DFT results

Within r²SCAN+rVV10, the reaction LaH2* + Cl* → La vacancy + LaH2Cl(g) at a top La atom (originally bonded to 8 Cl) on LaCl3 (10-10) (1.96 nm² surface cell) (remark: not checked against measurements) is found to have an etch product desorption energy of 5.27 eV.